rVV10 predicts that Hf2H4Se3S (Cm) (remark: doubtful) has an electron effective mass of 0.51 m₀. DFT (r2SCAN) gives K5AuAs2 (R-3m) an electron effective mass of 0.25 m₀. DFT (r2SCAN) gives ordered RbZnP0.5As0.5 (P-6m2) an electron effective mass of 0.12 m₀. LMBJ gives SrPdO3 (P6_3mc) (remark: doubtful) an electron effective mass of 3.34 m₀.